First-principles data

Formula & Symmetry & Case & Theory & Remark & Result \\
\hline
Ta₂O₅ & Cmmm & - & DFT (PBEsol) & - & direction-averaged hole mass m_h (harmonic mean) 2.201 m0 \\
KO₃Br & R3m & -3% biaxial strain in (0001), no Poisson relaxation & PBEsol+D3 & doubtful: it relaxed to a cell whose proportions differ from the given one's by over 8% & direction-averaged hole mass m_h (harmonic mean) 0.717 m0; energy relative to the unstrained structure 7.770 meV atom⁻¹; average in-plane normal stress (+ tensile, − compressive) -2.919 GPa \\
Pb₃SnTi₂O₉ & Cmmm & - & DFT (PBEsol) & doubtful & direction-averaged hole mass m_h (harmonic mean) 0.490 m0 \\
GeSc₄Te₇ & P3̄m1 & - & DFT (PBEsol) & - & direction-averaged hole mass m_h (harmonic mean) 0.374 m0 \\
Sr₃Hf₂ZrO₉ & P4/mmm & +3% biaxial strain in (001), no Poisson relaxation & DFT (PBEsol) & doubtful & direction-averaged hole mass m_h (harmonic mean) 1.295 m0 \\
Co2SnWO7 & Cm & - & PBE+U & doubtful & direction-averaged hole mass m_h (harmonic mean) 3.979 m0 \\
alpha-Zn₃V₂O₈ & - & +1.6% equibiaxial strain in (100) & DFT (PBE) & doubtful & direction-averaged hole mass m_h (harmonic mean) 1.553 m0 \\
MgZn5O6 & P3m1 & - & DFT (PBEsol) & doubtful: the differences between the cells may be largely numerical noise or rounding & direction-averaged hole mass m_h (harmonic mean) 0.578 m0 \\
ordered Mg₀.₂₅Cd₀.₅Zn₀.₂₅Te & Pm & pressure: 1.5 GPa & GLLB-SC & - & direction-averaged hole mass m_h (harmonic mean) 0.288 m0 \\
ZnSnO3 & R32 & - & DFT (r2SCAN) & - & direction-averaged hole mass m_h (harmonic mean) 1.696 m0; Hill shear modulus 61.09 GPa; Hill-averaged Young's modulus 164.6 GPa; stiffness matrix element C11 288.6 GPa; stiffness matrix element C12 159.5 GPa \\
B₃NPAs & P3m1 & - & DFT (r2SCAN) & - & direction-averaged hole mass m_h (harmonic mean) 0.269 m0 \\
Zn2SnGeO6 & R3 & - & PBE+U & doubtful & direction-averaged hole mass m_h (harmonic mean) 1.784 m0 \\